{"formula": "In diffusion along the Si-terminated 3C-SiC(111)/Cu(111) coincidence interface", "case": "surface cell ratio 13:9, misorientation 13.9°, ε1 = -1.4% and ε2 = -1.4% in SiC", "xc": "r²SCAN", "remark": "this method missed its lab check; an idealized interface", "In_Cu–V_Cu pair migration barrier along [-101] [eV]": 0.85, "In_Cu–V_Cu pair migration barrier along [1-21] [eV]": 0.85}